With Stillinger-Weber (force field), we obtain for ordered HgS0.25Se0.25Te0.5 (Ama2, orthorhombic) an aggregate shear-wave velocity V$_S$ of 1.429 km s⁻¹ and a Debye temperature from elastic constants of 154.0 K.
With PBEsol, we obtain for Gd$_4$BiSbN$_4$ (#123) (at the lattice parameters of Gd$_4$BiSbO$_4$) an aggregate shear-wave velocity V$_S$ of 1.524 km s⁻¹ and a Debye temperature from elastic constants of 187.9 K.